Crystal  Symmetry  Case  experiment  Theory  Remark  Result
SnSi<sub>5</sub> (tin silicide)  P3m1, no. 156  -  -  DFT-LDA  without LO-TO splitting  highest-frequency Γ mode without LO–TO splitting 493 cm-1
rock salt NaI  -  -  band gap 5.9 eV  hybrid DFT (HSE06)  -  computed smallest direct gap 4.682 eV
ordered PdGe<sub>0.5</sub>Si<sub>0.5</sub>  Pmc2<sub>1</sub>, no. 26  -  -  DFT (PBE)  doubtful: it includes the strain energy of another functional's geometry  formation energy -0.46 eV atom⁻¹
TiPd  Pm-3m  on the lattice of HfPd  -  DFT (r2SCAN)  -  density of electronic states g(E) within roughly 0.2 eV on either side of the Fermi level 1.532 states/eV per atom; average Fermi velocity 2.910 10⁵ m/s; spin polarization near the Fermi level 52.58 %; highest spin magnetic moment among all atomic sites 0.834 μ_B
cinnabar HgTe  -  (0001)-plane biaxial strain: -2%  unstrained HgTe (F-43m): density 8.2 g/cm³ (300 K)  DFT (PBE)  -  lattice constant a 4.660 Å; cell parameter along the c axis 10.54 Å; ρ<sub>calc</sub> 8.249 g/cm3; average nearest-neighbor distance ⟨d<sub>NN</sub>⟩ 2.749 Å; minimum first-shell coordination distance d<sub>min</sub> of Hg 2.749 Å; longest center-to-vertex distance in the Hg coordination polyhedron 2.749 Å
Fe<sub>3</sub>Co intermetallic  R-3m, no. 166  -  -  MACE-MPA-0 (machine-learned potential)  -  formation energy -0.01 eV atom⁻¹
hexagonal BaZrSe3  P63/mmc  -  -  DFT (r2SCAN)  -  lattice constant a 7.211 Å; cell parameter along the c axis 6.435 Å; ρ<sub>calc</sub> 5.335 g/cm3; average nearest-neighbor distance ⟨d<sub>NN</sub>⟩ 2.868 Å
ZrTi<sub>2</sub>N<sub>3</sub> (zirconium titanium nitride)  I4/mmm, no. 139  -  -  rSCAN  -  density of electronic states g(E) within roughly 0.2 eV on either side of the Fermi level 0.366 states/eV per atom
fluorite-type SnO2  Fm-3m  on the lattice of ZrO2  unstrained SnO2 (P42/mnm): electron mass 0.3 m_e (density-of-states)  DFT-LDA  -  m<sub>e</sub>* 0.13 m0
BaPbSr2Hf4O12  I4/mmm  -  -  DFT (r2SCAN)  -  lattice constant a 5.830 Å; cell parameter along the c axis 16.50 Å; ρ<sub>calc</sub> 8.444 g/cm3; average nearest-neighbor distance ⟨d<sub>NN</sub>⟩ 2.223 Å; minimum first-shell coordination distance d<sub>min</sub> of O 2.044 Å; longest center-to-vertex distance in the O coordination polyhedron 2.080 Å
LaMoGe3  P63/mmc  -  -  DFT (PBE)  -  density of electronic states g(E) within roughly 0.2 eV on either side of the Fermi level 0.379 states/eV per atom; VRH shear modulus G 64.61 GPa; VRH Young's modulus 160.5 GPa; C<sub>11</sub> 192.7 GPa; C<sub>12</sub> 65.82 GPa; C<sub>13</sub> 58.36 GPa
Sc<sub>2</sub>GaN<sub>3</sub> (scandium gallium nitride)  P-3m1, no. 164  uniaxially strained by -0.8% along [11-20]  -  DFT (PBEsol)  without LO-TO splitting  highest-frequency Γ mode without LO–TO splitting 651 cm-1